Q: What does ωB97M-V/SMD//B3LYP-D4 give for the second intermediate in the aqueous cleavage of the Ge-Ge bond of Ge(OH)3-GeH3 (a cluster model of germanium) by acid hydrolysis with H3O⁺ (3 further explicit waters, etchant at 1 mol/L, associative path; at this point: with the bond broken and a new group on the center)?
A: The q_IAO(central Ge) is 1.81 e and the partial charge on the leaving germanium from intrinsic atomic orbital analysis is -0.31 e.